First-principles data

PBE gives La2MnVO6 (space group P4/mmm) (remark: doubtful) a magnetic moment per atom of 0.49 μ_B/atom.
GLLB-SC gives GeF2 (space group P212121) (-4.5% biaxial strain in the (100) plane) an electron effective mass of 0.90 m_0.
PBEsol gives Al4PAs2Sb (space group Pm) (+1.6% [001] uniaxial strain) a strain-induced change in total energy of 1.859 meV atom⁻¹ and a σ (uniaxial, tension positive) of 1.576 GPa.
PBE predicts that PtMoTe4 (space group P-6m2) (under biaxial strain of +2% in the (0001) plane, other dimensions fixed) has a density of states within about 0.2 eV of the Fermi energy of 0.531 states/eV per atom.
PBE+U gives BaSrNiAsO6 (space group P4/nmm) (remark: doubtful) a density of states within about 0.4 eV of the Fermi energy of 0.232 states/eV per atom.
PBEsol gives a two-dimensional crystal of InTe a CBM depth below vacuum of 3.97 eV.
In the lab, unstrained TiO2 (anatase, I41/amd) shows a static permittivity of 31. PBEsol gives anatase (TiO2) (applied [100]–[001] shear of +1.5%) (remark: doubtful: differences from other cells or methods may come from unequal k-meshes, smearings or other settings) an ε(0) of 48.3.
PBEsol predicts that AuSbAsI (space group R3m) has a ΔEf of 0.01 eV per atom.
vdW-DF2 gives SiPSe3 (space group P2_1/c) (remark: doubtful: it relaxed to a cell whose proportions differ from the given one's by over 8%) a ΔEf of -0.02 eV per atom.
PBEsol gives NaCl-type HfC (+1% [001] uniaxial strain) (remark: without LO-TO splitting) a highest optical phonon frequency at Γ of 461 cm⁻¹.
PBEsol gives Li4WO4 (space group I4/m) (-0.5% [100] uniaxial strain) a length of lattice vector c of 3.234 Å, a density of 4.928 g/cm^3, an average nearest-neighbor distance ⟨dNN⟩ of 1.908 Å, a shortest Li–X distance (X in the first shell) of 1.905 Å and a largest Li–ligand distance in the first coordination shell of 2.043 Å.
rev-vdW-DF2 gives AuBNBr (space group P3m1) (on the lattice of AuBNCl) a ⟨vF⟩ of 2.013 10⁵ m/s.